1. Lu2TaNbO8 in P2: PBE calculated band gap 3.76 eV